Crystal, Method, Mg-C distance (reacting bond in the first reactant) [Å], Mg-C Mayer bond order (reacting bond in the first reactant), Hirshfeld charge on the Mg in the first reactant [e], Al-C distance (reacting bond in the second reactant) [Å], Al-C Mayer bond order (reacting bond in the second reactant), Hirshfeld charge on the Al in the second reactant [e]
gas-phase ligand exchange MgCp2 + Al(CH3)3 → Mg(CH3)Cp + Al(CH3)2Cp, ωB97X-D3(BJ), 2.32, 1.33, 0.49, 1.96, 1.05, 0.59